Calculated properties

compound, case, method, remark, result
V_P-F complex near the interface of Al2O3 on In-terminated InP(001), "distance into InP from interface 1: 2.0 Å (upper cation-terminated (001) face of InP, Al2O3 overlayer)", DFT-r2SCAN, one site in one model; includes a wider rearrangement of the stack; its depth differs with its charge; not checked against measurements, "binding energy of F relative to a free F atom (positive if bound), charge state +1 before and after binding 4.44 eV; binding energy of F relative to a free F atom (positive if bound), charge state 0 before and after binding 5.49 eV; fluorine binding energy referenced to the isolated atom (Fermi energy at the center of the InP bandgap, positive if favorable) 5.12 eV; F binding energy Eb (free-atom reference, positive if bound, EF at the InP CBM) 5.48 eV"
O vacancy with added F near the amorphous La2O3/amorphous SiO2 interface, 6.1 angstroms inside the La2O3 (amorphous) from interface 1, DFT-HSE06, one site in one model; includes a wider rearrangement of the stack; not checked against measurements, "binding energy of F relative to a free F atom (positive if bound), charge state +1 before and after binding 6.95 eV; F binding energy with EF at the conduction band edge of a-La2O3 (free-atom reference, positive = bound) 5.39 eV"
near-interface Si DB (three Si back bonds) with extra F in HfSiO4/Si(001), "at a depth of 0.7 Å in Si, measured from interface 1 between its upper (001) face and HfSiO4", DFT-HSE06, "one site in one model; the site was built around H, so may be tight; a lower structure may be missing; not checked against measurements", "binding energy of F relative to a free F atom (positive if bound), charge state 0 before and after binding 5.47 eV; binding energy referenced to a single F atom in vacuum (p-type limit with EF at the Si VBM, positive for exothermic binding) 5.36 eV; dissociation energy to release a free F atom with the Fermi level at midgap of Si (positive if bound) 5.47 eV; binding energy Eb with respect to a free F atom (EF at the Si CBM, Eb > 0 if bound) 5.27 eV"
fluorine-decorated oxygen vacancy close to the a-Al2O3/bixbyite-In2O3(001) interface, 0.0 angstroms inside the Al2O3 (amorphous) from interface 2, DFT-HSE06, one site in one model; includes a wider rearrangement of the stack; a lower structure may be missing; not checked against measurements, "F binding energy (relative to the isolated atom, positive means bound) with the electron chemical potential at the VBM of In2O3 (bixbyite) 3.22 eV; binding energy relative to an isolated F atom with the Fermi level at midgap of bixbyite In2O3 (positive = bound) 4.52 eV; Eb vs. free F atom (EF = Ec of bixbyite In2O3, > 0 if bound) 5.82 eV"